DFT results

Crystal & Space group & Case & Functional & Phonon frequency at which cumulative κ_lat reaches 50% of the total [1/cm] & Phonon frequency at which cumulative κ_lat reaches 90% of the total [1/cm] \\
\hline
Cu2BeSiSe4 & I-42m & at T = 300 K & DFT-r2SCAN & 41 & 98 \\
Cr4GeTe8 & F-43m & at T = 300 K & r²SCAN+rVV10 & 31 & 66 \\
strontium calcium telluride Sr5Ca3Te8 & R-3m & at T = 300 K & r²SCAN+rVV10 & 50 & 91 \\
copper chromium selenide Cu2CrSe4 & I-42m & at T = 600 K & r²SCAN+rVV10 & 41 & 99 \\
LiFe5O8 & P4332 & at 300 K & r²SCAN+U & 52 & 105 \\
magnesium chromium vanadium sulfide MgCr2V2S8 & Imm2 & at T = 300 K & DFT-r2SCAN & 45 & 119 \\
ZnBeGe2N4 & I-4 & at 600 K & DFT-r2SCAN & 100 & 185 \\
Ca2MgFe(CO3)4 & P-1 & at T = 600 K & r²SCAN+U & 76 & 222 \\
α-quartz GeO2 & P3121 & at 600 K & DFT-r2SCAN & 60 & 193 \\
strontium calcium oxide SrCa3O4 & Pm-3m & at T = 300 K & DFT-r2SCAN & 68 & 203 \\
Yb2O2(CN2) & P-3m1 & at T = 600 K & DFT-r2SCAN & 74 & 166 \\
LuOI & P4/nmm & at 300 K & r²SCAN+rVV10 & 59 & 424 \\
manganese bismuth telluride (Bi2MnTe4) & R-3m & at T = 300 K & r²SCAN+rVV10 & 31 & 82 \\
Be5Te3Se2 & I-4m2 & at T = 600 K & DFT-r2SCAN & 79 & 139 \\
titanium selenide TiSe5 & Cmcm & at T = 600 K & r²SCAN+rVV10 & 50 & 120 \\
Ba7Cr(BO3)6 & P-1 & at T = 600 K & r²SCAN+U & 43 & 142 \\
Ca2PbSi3O9 & P-1 & at T = 300 K & DFT-r2SCAN & 42 & 239 \\
La3Al5O12 garnet & - & at T = 300 K & DFT-r2SCAN & 55 & 144 \\
NbOBr3 & P-421m & at 600 K & r²SCAN+rVV10 & 653 & 819 \\
AgCoS2 & P63/mmc & at 300 K & DFT-r2SCAN & 114 & 230 \\
SrVHTeO6 & P2_1/c & at T = 300 K & DFT-r2SCAN & 43 & 205 \\
CsFe2S3 & Cmcm & at 300 K & r²SCAN+rVV10 & 49 & 179 \\
Ac2GeCl2 & P-3m1 & at T = 600 K & r²SCAN+rVV10 & 35 & 93 \\
rhombohedral lanthanum chromite & - & at T = 600 K & r²SCAN+U & 177 & 404 \\